Simulation summary

Formula	Case	Theory	Remark	⁶⁷Zn NMR quadrupolar coupling parameter C_Q [MHz]	η (EFG)
low-density non-crystalline InGaZnO4 (mass density 5.53 g/cm³)	Zn atom (bonded to 4 O; 3.62 Å from the defect) at interstitial H (charge -1; as a hydroxyl; nearest metals Zn at 2.5 Å, Zn at 2.5 Å, Zn at 2.7 Å, Zn at 3.2 Å and Zn at 3.6 Å)	r2SCAN	such values missed their lab check; a learned potential made the glass; it may ionize in a larger cell; metals trap two of the electrons, and in HSE06 such forms are almost never as stable as charge +1; includes a lasting rearrangement of the glass	-14.2	0.62